DFT results

According to PBEsol, with HSE06's band energies, orthorhombic ZnCd₂Se₃ [Imm2, #44] has an acoustic-phonon resistivity share ρac/ρ for electrons (nearest 5%) of 0.00 %, an electron momentum relaxation time of 63 fs, an electron mobility along the highest-mobility axis (full matrix elements) of 880 cm²/Vs, a thermopower magnitude at an electron density of 10¹⁸ cm⁻³ from the same model of 200 μV/K, a HSE06 electron DOS effective mass of 0.12 m_0 and an electron weighted mobility μw (mobility × DOS mass^(3/2)) of 36 cm²/Vs.
According to r2SCAN, YTaB4 [P6/mmm] has a ΔEf of -0.8 eV/atom.
At the r²SCAN+rVV10, averaged at 300 K level, corundum-type In₂S₃ shows a direction-averaged hole mass of 0.98 m_0.
At the r2SCAN level, the (21-30) face of hexagonal diamond Si [P6₃/mmc, #194] shows a surface formation energy of 1.4 J/m². In the lab, Si (Fd-3m) shows a surface energy of 1.24 J/m² (single crystal, solid-vapour).